U<sub>2</sub>N<sub>2</sub>Te [I4/mmm, no. 139]
functional: PBE
ρ: 10.99 g cm⁻³
energy above the convex hull of competing phases: -83 meV/atom
cohesive energy E<sub>c</sub>: 6.42 eV atom⁻¹
electronic DOS g(E<sub>F</sub>): 1.17 per eV per atom
experiment: density = 10.64 g/cm³ ((Na0.25Bi0.75)2O2Cl type, X-ray density)

CsK<sub>4</sub>CuO<sub>3</sub> [P4/mmm, no. 123]
functional: PBE
ρ: 3.14 g cm⁻³
energy above the convex hull of competing phases: 25 meV/atom
cohesive energy E<sub>c</sub>: 2.91 eV atom⁻¹

LuMnFe<sub>2</sub> [R3m, no. 160]
functional: r2SCAN
ρ: 9.16 g cm⁻³
energy above the convex hull of competing phases: 101 meV/atom
cohesive energy E<sub>c</sub>: 4.21 eV atom⁻¹
electronic DOS g(E<sub>F</sub>): 0.72 per eV per atom

La<sub>4</sub>InI<sub>5</sub> [C2/m, no. 12]
functional: optB86b-vdW
ρ: 5.57 g cm⁻³
energy above the convex hull of competing phases: 44 meV/atom
electronic DOS g(E<sub>F</sub>): 0.70 per eV per atom

Si<sub>16</sub>Sb<sub>8</sub>As<sub>30</sub>Te<sub>9</sub> [P-3, no. 147]
functional: r²SCAN+rVV10
ρ: 4.77 g cm⁻³
energy above the convex hull of competing phases: 39 meV/atom
cohesive energy E<sub>c</sub>: 3.46 eV atom⁻¹

LiFeP [Pnma, no. 62]
functional: r2SCAN
ρ: 3.93 g cm⁻³
energy above the convex hull of competing phases: 49 meV/atom
cohesive energy E<sub>c</sub>: 3.76 eV atom⁻¹
electronic DOS g(E<sub>F</sub>): 0.42 per eV per atom

Ca<sub>2</sub>La<sub>2</sub>Cu<sub>4</sub>O<sub>9</sub> [C2/m, no. 12]
functional: r²SCAN+rVV10
ρ: 5.79 g cm⁻³
energy above the convex hull of competing phases: 33 meV/atom
cohesive energy E<sub>c</sub>: 5.48 eV atom⁻¹

As<sub>5</sub>Te<sub>7</sub>I [Cm, no. 8]
functional: r²SCAN+D3
ρ: 5.87 g cm⁻³
energy above the convex hull of competing phases: 28 meV/atom